formula  symmetry  system  method  remark  result
Ni6GeSi  P4/mmm  -3% biaxial strain in the (001) plane, other dimensions held  PET-OMAD-S (machine-learned potential)  -  energy relative to the unstrained structure 31.84 meV atom⁻¹; avg. in-plane stress (+ = tension) -17.15 GPa
Ga1 In3 Se3 Te1  P3m1, #156  [11-20] axis strained uniaxially by +2%  MACE-MPA-0+D3(BJ) (machine-learned potential)  -  energy relative to the unstrained structure 1.987 meV atom⁻¹; uniaxial normal stress (compression negative) 1.047 GPa
Pb1 Se2 Ta1  P-6m2, #187  uniaxial ε_[11-20] = -3%, ε_⊥ = 0  r2SCAN  doubtful  energy relative to the unstrained structure 9.104 meV atom⁻¹
Al2 N1 P1  P3m1, #156  (0001) biaxial strain, ε = -2.4%  PET-OMat-S (machine-learned potential)  -  energy relative to the unstrained structure 10.77 meV atom⁻¹; avg. in-plane stress (+ = tension) -5.027 GPa
cuprite (copper(I) oxide)  -  (001) biaxial strain, ε = +2.4%  AM05  -  energy relative to the unstrained structure 1.893 meV atom⁻¹; avg. in-plane stress (+ = tension) 1.089 GPa
zinc-blende ZnS  -  (001) biaxial strain, ε = -0.5%  CHGNet 0.3.0 (machine-learned potential)  -  energy relative to the unstrained structure 0.197 meV atom⁻¹; avg. in-plane stress (+ = tension) -0.434 GPa
Hf4 N3  I4/mmm, #139  (001) biaxial strain, ε = -1%  SevenNet-l3i5 (machine-learned potential)  -  energy relative to the unstrained structure 3.519 meV atom⁻¹; avg. in-plane stress (+ = tension) -4.270 GPa
MgLuIn3Tl3  P-4m2  -0.5% biaxial strain in the (001) plane  PET-OMat-S (machine-learned potential)  -  energy relative to the unstrained structure 0.263 meV atom⁻¹; avg. in-plane stress (+ = tension) -0.337 GPa
CuAu-ordered CuInS2  P-4m2  -2% uniaxial strain along [100]  r2SCAN  -  energy relative to the unstrained structure 2.229 meV atom⁻¹; uniaxial normal stress (compression negative) -1.685 GPa
Al1 In1 P1 Sb1  Pmm2, #25  [001] axis strained uniaxially by -1.2%  PBEsol+D3(BJ)  -  energy relative to the unstrained structure 0.542 meV atom⁻¹; uniaxial normal stress (compression negative) -0.611 GPa
As2 Ga3 Sb1  P3m1, #156  +2% biaxial strain in (0001), no Poisson relaxation  PET-MAD-S 1.6 (machine-learned potential)  -  energy relative to the unstrained structure 8.619 meV atom⁻¹; avg. in-plane stress (+ = tension) 2.658 GPa
Ca6 Cd1 Sr1  P4/mmm, #123  (001) biaxial strain, ε = +0.8%  PET-OMat-S (machine-learned potential)  doubtful: it relaxed to a cell whose proportions differ from the given one's by over 8%  energy relative to the unstrained structure 0.190 meV atom⁻¹; avg. in-plane stress (+ = tension) 0.081 GPa